Computed values

oxygen vacancy (V_O) close to the interface between amorphous SiO2 and amorphous InGaZnO4 (model 2), site in the amorphous InGaZnO4 film, 1.2 Å off interface 1, bonds to 1 indium and 2 zinc / HISS (remark: one site in one model; a metastable level in HSE06; the glass itself may hold the carrier; the same calculation in HSE06 missed its lab check) / transition level above valence band of amorphous InGaZnO4 (+1/0): 2.67 eV